r2SCAN gives Pd6MnZr in P4/mmm (remark: not an altermagnet) a spin polarisation of the current along its most favourable direction of 0.00 %, a maximum altermagnetic splitting ΔE_max of 0.00 eV and an average altermagnetic spin splitting of 0.000 eV.
r2SCAN+U predicts that Sr6BiFe(BO3)6 in R-3 (remark: not an altermagnet) has a spin polarisation of the current along its most favourable direction of 0.00 %, a maximum altermagnetic splitting ΔE_max of 0.00 eV and an average altermagnetic spin splitting of 0.000 eV.
r2SCAN+U gives V16Bi3O32 in P1 (remark: not an altermagnet) a spin polarisation of the current along its most favourable direction of 0.00 %, a maximum altermagnetic splitting ΔE_max of 0.00 eV and an average altermagnetic spin splitting of 0.000 eV.
r2SCAN gives Mn2Ba2O5 in Ama2 (remark: not an altermagnet) a spin polarisation of the current along its most favourable direction of 0.00 %, a maximum altermagnetic splitting ΔE_max of 0.00 eV and an average altermagnetic spin splitting of 0.000 eV.
r2SCAN+U predicts that Mn2O5As in C2/c (remark: not an altermagnet, but too close in energy to one to be ranked) has a spin polarisation of the current along its most favourable direction of 0.00 %, a maximum altermagnetic splitting ΔE_max of 0.00 eV and an average altermagnetic spin splitting of 0.000 eV.
r2SCAN predicts that Al2Fe2TbB in P4/mmm has a spin polarisation of the current along its most favourable direction of 0.00 %, a maximum altermagnetic splitting ΔE_max of 0.00 eV, an average altermagnetic spin splitting of 0.000 eV and an energy of the lowest non-altermagnetic order relative to the lowest altermagnetic order of -104.5 meV per magnetic atom.
r2SCAN+U predicts that Ti3O5 (trititanium pentoxide) in Cc (remark: not an altermagnet) has a spin polarisation of the current along its most favourable direction of 0.00 %, a maximum altermagnetic splitting ΔE_max of 0.00 eV and an average altermagnetic spin splitting of 0.000 eV.
r2SCAN+U gives FeSbO4 (iron antimonate) in P-421m a spin polarisation of the current along its most favourable direction of 0.00 %, a maximum altermagnetic splitting ΔE_max of 0.00 eV, an average altermagnetic spin splitting of 0.000 eV and an energy of the lowest non-altermagnetic order relative to the lowest altermagnetic order of -1.0 meV per magnetic atom.
r2SCAN+U gives V10BaO17 in C2/c (remark: not an altermagnet) a spin polarisation of the current along its most favourable direction of 0.00 %, a maximum altermagnetic splitting ΔE_max of 0.00 eV and an average altermagnetic spin splitting of 0.000 eV.
r2SCAN gives TaMn2O6 in P42nm a spin polarisation of the current along its most favourable direction of 0.00 %, a maximum altermagnetic splitting ΔE_max of 0.00 eV, an average altermagnetic spin splitting of 0.000 eV and an energy of the lowest non-altermagnetic order relative to the lowest altermagnetic order of -22.1 meV per magnetic atom.
r2SCAN+U predicts that Na2Ni2S3O12 in C2/c (remark: not an altermagnet, but too close in energy to one to be ranked) has a spin polarisation of the current along its most favourable direction of 0.00 %, a maximum altermagnetic splitting ΔE_max of 0.00 eV and an average altermagnetic spin splitting of 0.000 eV.
r2SCAN gives Fe4TbGe2 in P42/mnm a spin polarisation of the current along its most favourable direction of 0.00 %, a maximum altermagnetic splitting ΔE_max of 0.00 eV, an average altermagnetic spin splitting of 0.000 eV and an energy of the lowest non-altermagnetic order relative to the lowest altermagnetic order of -60.3 meV per magnetic atom.